| Formula | Symmetry | Case | Functional | Extinction ratio of the wire grid at 365 nm [dB] | WGP transmission T (λ = 365 nm) [%] |
|---|---|---|---|---|---|
| PtGaO4 | I41md | - | Meep, on r²SCAN | 7.9 | 82 |
| Ba3TaAs3O | Pnma | - | Meep, on r²SCAN with the gap of HSE06 | 15.4 | 72 |
| ZnNb3S6 | P6322 | - | Meep, on r²SCAN | 23.5 | 67 |
| cesium barium vanadium oxide Cs₄BaV₆O₁₈ | R3c, #161 | - | Meep, on r²SCAN+U with the gap of HSE06 | 0.0 | 96 |
| SmMn2O5 | Pbam | - | Meep, on r²SCAN with the gap of HSE06 | 2.8 | 91 |
| cesium barium bismuth oxide CsBa₂Bi₂O₇ | I4/mmm, #139 | - | Meep, on r²SCAN | 5.2 | 79 |
| Tl₂Pt₂O₇ pyrochlore | - | - | Meep, on r²SCAN with the gap of HSE06 | 11.1 | 79 |
| Nd-Ga compound Nd₂Ga₇ | Fm3̄m, #225 | - | Meep, on r²SCAN | 30.5 | 72 |
| L21 Co₂MnSi | - | - | Meep, on r²SCAN | 42.6 | 64 |
| Nd-Cu-Hg compound NdCu₄Hg | F4̄3m, #216 | gap: HSE06, wavelength: 365, period: 100, width: 30, height: 150 | Meep, on PBEsol | 23.5 | 65 |
| ordered Hf₀.₅Zr₀.₅N | R3̄m, #166 | - | Meep, on r²SCAN | 0.3 | 34 |
| LiMg3Ga | Cmcm | - | Meep, on r²SCAN | 26.8 | 81 |
| erbium ruthenium iridium boride ErRu₂IrB₂ | Cmmm, #65 | - | Meep, on r²SCAN | 34.0 | 65 |
| Gd3NSe3 | Pnma | - | Meep, on r²SCAN with the gap of HSE06 | 11.2 | 80 |
| Sn2O3 | R-3 | - | Meep, on r²SCAN with the gap of HSE06 | 0.4 | 96 |
| tantalum rhodium silicide TaRhSi | Pnma, #62 | - | Meep, on r²SCAN | 35.5 | 64 |